Calculated properties

r2SCAN run on GaN (P6₃mc), ordered alloy with B on 1 of 8 Ga sites, wurtzite, charge-neutral Ga₇BN₈ supercell, space group P3m1, uniaxial tension along [0001], other stress components relaxed (remark: not checked against measurements; earlier instabilities weren't tested) finished: ideal tensile strength (first maximum of the true stress) = 26.0 GPa, engineering strain corresponding to the ideal tensile strength = 8.1 %, relative change in ideal tensile strength (ITS) compared with the undoped material = -24.8 %
PBEsol run on Ti_Cu substitutional defect at the Σ5(310)[001] STGB in fcc Cu, one Ti atom per 0.20 nm² of GB area, tension normal to the GB at 0 K, lateral lattice parameters fixed, 40-site bicrystal, minimum width 3.6 Å, GB spacing 12 Å (remark: not checked against measurements; usually a few % past an instability) finished: ideal strength in tension, taken as the highest normal stress = 22.7 GPa